Computed values

1. Sc5Al3C4 (P4/mbm): r2SCAN mean Bader atomic volume of scandium 10.6 Å3, mean Bader atomic volume of aluminum 15.6 Å3, mean Bader atomic volume of carbon 18.8 Å3
2. C12H10CuN2O6 (Cc): r2SCAN+rVV10 C 2p electron count per atom (filled states) 2.5, centre of gravity of the occupied C 2p states with respect to the top of the valence band -5.52 eV, O 2p electron count per atom (filled states) 4.6, centre of gravity of the occupied O 2p states with respect to the top of the valence band -4.72 eV
3. K2La(NO3)5·2H2O (Fdd2): r2SCAN K 3p electron count per atom (filled states) 6.0, centre of gravity of the occupied K 3p states with respect to the top of the valence band -10.96 eV, La 5d electron count per atom (filled states) 1.1, centre of gravity of the occupied La 5d states with respect to the top of the valence band -3.53 eV, La 4f electron count per atom (filled states) 0.2, centre of gravity of the occupied La 4f states with respect to the top of the valence band -1.70 eV
4. LaAuGa intermetallic (Imm2): r2SCAN L* (CIELAB colour) 78, a* 0.00, b* value 1, metric chroma C*ab 1
5. CaAg(SO4)2 (P-1): r2SCAN CBM effective mass 8.20 m₀
6. sodium cobalt manganese oxide Na2Co2MnO6 (C2/m): r2SCAN+U shifted to the HSE06 gap index of refraction at 589 nm for light polarized perpendicular to the ab-plane 2.03, index of refraction along b at a wavelength of 589 nm 2.38, index of refraction along a at a wavelength of 589 nm 2.38
7. LuCrO4 (I4122): r2SCAN+U effective valence band density of states (300 K) 7.2e+20 cm^-3, spacing between the uppermost valence band and the next one of like spin 0.00 eV, absolute energy difference between the majority- and minority-spin VBMs 2.06 eV
8. Ba2Mn2Sb2O (P63/mmc): r2SCAN+rVV10 mean Bader atomic volume of barium 27.3 Å3, mean Bader atomic volume of manganese 16.3 Å3, mean Bader atomic volume of antimony 44.1 Å3, mean Bader atomic volume of oxygen 14.3 Å3